Calculated properties

## tetragonal Pb4CGe3 [P-4m2]
DFT-PBEsol results
density of states within about 0.2 eV of the Fermi level: 0.253 states/eV per atom
shear modulus (Hill average): 18.45 GPa
Young's modulus (Hill average): 49.17 GPa
elastic constant C11: 69.91 GPa
elastic constant C12: 38.33 GPa
elastic constant C13: 39.65 GPa

## tetragonal Mg2Zr2Zn [I4/mmm]
hybrid DFT (HSE06) results
density of states within about 0.2 eV of the Fermi level: 0.542 states/eV per atom

## LiBaAlSb2 [I-4m2]
MACE-MPA-0 (machine-learned potential) results
elastic constant C44: 14.99 GPa
Poisson's ratio (Hill average): 0.297
longitudinal speed of sound in a polycrystal: 3.326 km/s
transverse speed of sound in a polycrystal: 1.786 km/s
elastic Debye temperature: 194.5 K

## TaFeNiAl [F-43m]
hybrid DFT (HSE06) results
bulk modulus: 194 GPa